Computed values

r2SCAN meta-GGA run on Cd3BeS4 in P-43m finished: calculated band gap = 2.17 eV
r2SCAN+rVV10 run on aluminium trichloride in C2/m, No. 12, at 600 K finished: phononic part of the thermal conductivity = 3.4 W/mK, lattice thermal conductivity without isotope scattering = 3.4 W/mK, lattice contribution to the thermal conductivity with 100 nm grains = 2.8 W/mK, lattice component of thermal diffusivity = 1.8 mm²/s, volumetric specific heat at constant volume = 1.82 MJ/(m³ K), anharmonic phonon line width in % of frequency (heat-capacity-weighted average) = 4.2
r2SCAN meta-GGA run on Ho2NiSn6 in Cmmm, No. 65 finished: plasma energy ħω_p = 4.6 eV, rms Fermi velocity = 0.79 ×10⁶ m/s, ω_log = 12 meV, ħω̄_2 = 14 meV, λ⟨ω²⟩ = 58 meV², energy below which phonons contribute 50% of the EPC constant λ = 13 meV
r2SCAN meta-GGA run on tetragonal BaNi2As2 in I4/mmm finished: average second-order on-site IFC of Ba atoms = 57 N/m, average second-order on-site IFC of Ni atoms = 101 N/m, average second-order on-site IFC of As atoms = 134 N/m